Simulation summary

DFT-r2SCAN run on Ca₂TeF₂ (No. 139) finished: formation energy = -3.28 eV/atom
DFT (LDA) run on GaNiW₄C₂ (No. 187) finished: formation energy = 0.09 eV/atom